Computed values

We ran PET-MAD-S 1.6+D3(BJ) (machine-learned potential) on Al2RaBr6 [R3, no. 146] and found that its E_f is -1.65 eV atom⁻¹.

We ran SOGGA on calcium pyroantimonate [C2/m, no. 12] and found that its E_f is -2.04 eV atom⁻¹.

When TiMoGeSi3 [C2] is calculated with DFT-PBEsol, the E_f is -0.53 eV atom⁻¹.

We ran r2SCAN+D3(BJ) on Zn2Ba2O2SeTe [P3m1, no. 156] and found that its E_f is -1.91 eV atom⁻¹.

We ran r2SCAN+rVV10 on TiNb5Al2C4 [P3m1] and found that its E_f is -0.73 eV atom⁻¹.

We ran PET-OMAD-S (machine-learned potential) on In2Mg [Cmmm, no. 65] and found that its E_f is -0.05 eV atom⁻¹.

We ran DFT (LDA) on InGa3As4 [Pmm2] and found that its E_f is -0.29 eV atom⁻¹.

When CaTlO6Cl [P312] is calculated with GAM, the E_f is -0.16 eV atom⁻¹.

When Pb2AlNaO6 [R3, no. 146] is calculated with DFT-HSE06, the E_f is -1.47 eV atom⁻¹.

When Al2InBP4 [R3m, no. 160] is calculated with DFT-PBEsol, the E_f is -0.19 eV atom⁻¹.

We ran DFT-r2SCAN on CdAu5Ag2 [Immm] and found that its E_f is -0.11 eV atom⁻¹.

We ran PET-MAD-S 1.6+D3(BJ) (machine-learned potential) on Bi4As2Se3 [P-3m1, no. 164] and found that its E_f is -0.23 eV atom⁻¹.

We ran r2SCAN+D3(BJ) on ZrKPO5 [C2/c, no. 15] (remark: doubtful: it includes the strain energy of another functional's geometry) and found that its E_f is -2.97 eV atom⁻¹.

We ran DFT-PBEsol on Ba4ZnAl [P4/mmm] and found that its E_f is -0.11 eV atom⁻¹.

When Cd4PbS3Se2 [Imm2] is calculated with DFT (LDA), the E_f is -0.55 eV atom⁻¹.

We ran MS2 on MgSbAs [Pna21, no. 33] and found that its E_f is -0.24 eV atom⁻¹.